Computed values

vacancy-ordered double perovskite PdRb2Br6 (Fm-3m), mobile holes (h⁺) by HSE06 + SOC => Seebeck coefficient at 900 K (doping 1e+18 per cm³) 697 μV/K, Seebeck coefficient at 900 K (doping 1e+19 per cm³) 597 μV/K, Seebeck coefficient at 900 K (doping 1e+20 per cm³) 401 μV/K, Seebeck coefficient at 900 K (doping 1e+21 per cm³) 209 μV/K
BiRe2O6 (C2/c), electrons by HSE06 + SOC => Seebeck coefficient at 900 K (doping 1e+21 per cm³) -2 μV/K
TiAg2F6 (P42/mnm), niobium-for-titanium substitution, at the chemical potential limit most favorable to the defect by r2SCAN with HSE06 band edges (remark: further charges may be stable) => formation energy with Fermi level at valence band top (charge +1) -1.07 eV, formation energy with Fermi level at valence band top (charge 0) 1.94 eV
FeNbSi (Pnma) by r2SCAN + SOC => orbital moments (spins along b, Nb) -0.002 μB, orbital moments (spins along b, Fe) 0.068 μB, orbital moments (spins along a, Nb) -0.002 μB, orbital moments (spins along a, Fe) 0.064 μB
ordered W0.5Mo0.5MnP2 (P-6m2) by r2SCAN + SOC => magnetic anisotropy constant 2.77 MJ/m³, magnetic anisotropy energy 0.97 meV per magnetic atom
ilmenite-type NbLiO3 (R-3), tungsten-for-niobium substitution by r2SCAN with HSE06 band edges (remark: further charges may be stable) => transition level above valence band (+1/-1) 4.50 eV, transition level below conduction band (+1/-1) 1.00 eV, transition level above valence band (-1/-3) 5.16 eV, transition level below conduction band (-1/-3) 0.34 eV
ZnCu2SiSe2S2 (Fmm2) by r²SCAN => hole polaron mass 0.76 m_e
Ca4Ni3C5 (C2/m), holes by HSE06 + SOC => Seebeck coefficient at 300 K (doping 1e+18 per cm³) 0 μV/K, Seebeck coefficient at 300 K (doping 1e+19 per cm³) 0 μV/K